Q: What does r2SCAN give for antimony incorporated on the tellurium sublattice (site 3 of 7) in CdHg4Zn2Te7 [Imm2] (1 out of 14)?
A: The lattice constant a is 4.494 Å, the lattice constant b is 4.516 Å, the lattice constant c is 45.84 Å, the mean distance from the doped site to its 4 nearest neighbours is 2.756 Å and the change in volume per atom is -0.400 %.

Q: What does PBEsol give for a neutral silicon antisite on the chlorine site (site 1 of 2) in SiCl2 [Pnma] (calculated in a cell of 24 atoms)?
A: The net spin moment of the cell is 1.003 μB and the largest spin moment on one atom is 0.250 μB.

Q: What does AM05 give for ZrTi3Ta2Ge4 [Amm2] (remark: doubtful: it includes the strain energy of another functional's geometry)?
A: The energy of formation is -0.7 eV per atom.

Q: What does HSE06 give for the (11-20) facet of B4P2AsSb [R3m] (6.7 Å thin film) (remark: doubtful: it includes the strain energy of another functional's geometry)?
A: The surface energy is 1.4 J/m².

Q: What does BEEF-vdW give for a (100) thin film of V3Rh7 (≈13-Å-thick layer, film plane {110} in the underlying cubic frame)?
A: The density of states within about 0.2 eV of the Fermi level is 0.981 states/eV per atom.

Q: What does HSE06 give for CaScB4 [P6/mmm]?
A: The calculated band gap is 0.0 eV.

Q: What does TM give for a 2D form of WMoS3Se [P2/m] (1L) (remark: doubtful)?
A: The ionization potential is 5.5 eV.

Task: estimate the r2SCAN result for SrCu3 [R-3m].
Answer: energy of formation -0.1 eV per atom